Simulation summary

compound; symmetry; system; method; remark; result
TiSn3S4Se4; P3m1; +1.5% biaxial strain in the (0001) plane; SevenNet-0+D3(BJ) (machine-learned potential); -; "energy relative to the unstrained cell 3.792 meV/atom; mean in-plane stress, positive in tension 1.734 GPa"
rhombohedral ordered PbS0.6Te0.4; R-3m, #166; -0.8% biaxial strain in the (0001) plane; PBEsol; -; "energy relative to the unstrained cell 0.888 meV/atom; mean in-plane stress, positive in tension -0.601 GPa"
cubic LuCu5; F-43m, #216; -1% biaxial strain in the (001) plane; PET-OMAD-S (machine-learned potential); -; "energy relative to the unstrained cell 1.542 meV/atom; mean in-plane stress, positive in tension -1.842 GPa"
BiSb5Te9; -; two-dimensional structure, +2% uniaxial strain along a shortest lattice vector; PET-OMat-S (machine-learned potential); -; "energy relative to the unstrained cell 1.941 meV/atom; uniaxial stress, positive in tension 0.897 N/m"
GdAlO3; R-3c; +1% uniaxial strain along [1-100]; rigid-ion Morse (force field); doubtful: the cells may differ in a second way, such as a distortion that only some of them made, so their differences needn't come from the stated change; "energy relative to the unstrained cell -2.376 meV/atom; uniaxial stress, positive in tension 1.346 GPa"
tetragonal NbAs; I4_1md, #109; +2% biaxial strain in the (110) plane; LDA; -; "energy relative to the unstrained cell 16.71 meV/atom; mean in-plane stress, positive in tension 7.522 GPa"
orthorhombic MgHf2O5; Cmcm, #63; -2.4% uniaxial strain along [010], other dimensions held; PBEsol; -; "energy relative to the unstrained cell 7.066 meV/atom; uniaxial stress, positive in tension -6.919 GPa"
orthorhombic W2ReO9; Cmmm, #65; +1.5% uniaxial strain along [100], other dimensions held; PET-OMAD-S (machine-learned potential); -; "energy relative to the unstrained cell 3.707 meV/atom; uniaxial stress, positive in tension 5.770 GPa"
ordered WS1.5Se0.5; -; two-dimensional structure, +1.5% uniaxial strain along a shortest lattice vector; MACE-MPA-0 (machine-learned potential); -; "energy relative to the unstrained cell 2.584 meV/atom; uniaxial stress, positive in tension 1.825 N/m"
rhombohedral Hf2Zr3CN4; R-3m, #166; +1% biaxial strain in the (0001) plane, other dimensions held; PET-MAD-S 1.6 (machine-learned potential); -; "energy relative to the unstrained cell 3.698 meV/atom; mean in-plane stress, positive in tension 4.801 GPa"
monoclinic Ga4P2SbAs; Cm, #8; -1.2% biaxial strain in the (001) plane; GFN1-xTB (tight binding); -; "energy relative to the unstrained cell 2.440 meV/atom; mean in-plane stress, positive in tension -1.357 GPa"
Na12Au2CuAgO8; Amm2; -3% biaxial strain in the (001) plane, other dimensions held; PBE; -; "energy relative to the unstrained cell 10.84 meV/atom; mean in-plane stress, positive in tension -3.422 GPa"
rhombohedral LaInO3; R-3c, #167; -2% uniaxial strain along [0001]; PBEsol; -; "energy relative to the unstrained cell 2.767 meV/atom; uniaxial stress, positive in tension -3.170 GPa"
8H-SiC; P6_3mc, #186; +0.5% uniaxial strain along [1-100]; PET-OMAD-S (machine-learned potential); -; "energy relative to the unstrained cell 0.374 meV/atom; uniaxial stress, positive in tension 2.244 GPa"
rhombohedral PbB2GeO6; R-3, #148; -1.5% biaxial strain in the (0001) plane; PBE; -; "energy relative to the unstrained cell 4.356 meV/atom; mean in-plane stress, positive in tension -3.886 GPa"
tetragonal ordered Hf0.25Ti0.75O2; P-4m2, #115; +1% biaxial strain in the (100) plane; GFN1-xTB (tight binding); -; "energy relative to the unstrained cell -1.152 meV/atom; mean in-plane stress, positive in tension -0.749 GPa"